Computed values

Formula	Space group	Theory	Result
trigonal Zr4Al2C5	No. 164	r²SCAN	logarithmic average phonon frequency ω_log in r2SCAN 28.8 meV; London magnetic penetration depth of the defect-free crystal from r2SCAN 80 nm; ξ0 (clean limit, r2SCAN) 15 nm; spread of SC gap Δ(k) over the FS, r2SCAN 24 %; λep⟨(ħω)²⟩ with the r²SCAN functional 1611 meV²
hexagonal molybdenum mononitride (MoN)	No. 187	r²SCAN	logarithmic average phonon frequency ω_log in r2SCAN 26.3 meV; London magnetic penetration depth of the defect-free crystal from r2SCAN 42 nm; ξ0 (clean limit, r2SCAN) 58 nm; spread of SC gap Δ(k) over the FS, r2SCAN 52 %; λep⟨(ħω)²⟩ with the r²SCAN functional 958 meV²
rhombohedral Rb2Na2Se	No. 166	r²SCAN	logarithmic average phonon frequency ω_log in r2SCAN 6.4 meV; λ × mean-squared phonon energy 17 meV²
tetragonal TiPt5Cd2	No. 123	r²SCAN	logarithmic average phonon frequency ω_log in r2SCAN 10.6 meV; λ × mean-squared phonon energy 35 meV²
orthorhombic TlBaCu4Se4	No. 65	r²SCAN	logarithmic average phonon frequency ω_log in r2SCAN 7.8 meV; λ × mean-squared phonon energy 49 meV²
cubic Ir2Si	No. 225	r²SCAN	logarithmic average phonon frequency ω_log in r2SCAN 13.6 meV; London magnetic penetration depth of the defect-free crystal from r2SCAN 27 nm; ξ0 (clean limit, r2SCAN) 502 nm; spread of SC gap Δ(k) over the FS, r2SCAN 69 %; λep⟨(ħω)²⟩ with the r²SCAN functional 197 meV²